Calculated properties

rhombohedral Ga3B2As5 [R3m, #160]; DFT-r2SCAN (remark: without LO-TO splitting); maximum zone-center phonon frequency (no LO-TO splitting): 660 cm⁻¹
FePt2Ni [P4/mmm], -2.25% uniaxial strain along [001]; PBEsol+DMFT; maximum dynamically screened moment of a d shell in the paramagnetic state: 2.803 μB; largest unscreened (instantaneous) d-shell local moment: 2.969 μB
tetragonal Zn4AuCu3 [P4/mmm, #123]; DFT-r2SCAN; calculated density: 10.17 g/cm3; average nearest-neighbor distance: 2.558 Å; a-axis lattice constant: 2.984 Å; c lattice constant: 11.91 Å; ⟨d⟩ from the Cu site to its 12 NNs: 2.665 Å
trigonal AlGaInN3 [P3m1, #156], -2% biaxial strain in the (11-20) plane; SCAN+rVV10; strain energy: 12.35 meV/atom; mean in-plane stress (negative in compression): -7.862 GPa
monoclinic ScAcK2Se4 [P2/m, #10]; DFT-r2SCAN; ΔEf: -1.94 eV atom⁻¹
Mg2HgZn2Se5 [I-4m2], at 1 GPa; DFT-r2SCAN; calculated Eg: 1.46 eV
tetragonal RuCaO4 [I41/a, #88], +0.5% biaxial strain in the (001) plane; DFT-HSE06; magnetic moment per atom: 0.00 Bohr magnetons per atom
hexagonal MgPd2Zr [P63/mmc, #194]; DFT-HSE06; D(E) averaged from about 0.2 eV below to about 0.2 eV above EF: 0.529 states/eV per atom
tetragonal PbCdAg2S4 [I-42m, #121]; DFT-PBEsol; ΔEf: -0.23 eV atom⁻¹
Hg6SSe2Te3 [Pm]; DFT-HSE06; calculated Eg: 0.00 eV
orthorhombic BiCdMgLi2Sb [Pmm2, #25]; r²SCAN+SOC; calculated Eg: 0.39 eV
monoclinic V4I3Br5 [Cm, #8]; r²SCAN+rVV10 (remark: not the ground state); ΔEf: -1.33 eV atom⁻¹
cubic AlCoIrTi [F-43m, #216], at 12 GPa; DFT-PBEsol (remark: without LO-TO splitting); maximum zone-center phonon frequency (no LO-TO splitting): 359 cm⁻¹
tetragonal LuSbS [I4/mmm, #139]; DFT-r2SCAN (remark: without LO-TO splitting); maximum zone-center phonon frequency (no LO-TO splitting): 286 cm⁻¹
orthorhombic Zn3HgSeTe3 [Amm2, #38]; rev-vdW-DF2 (remark: doubtful: it includes the strain energy of another functional's geometry); ΔEf: -0.35 eV atom⁻¹
tetragonal Na4OBrI [I4mm, #107]; DFT-r2SCAN (remark: doubtful); direction-averaged hole mass mh (harmonic mean): 2.454 mₑ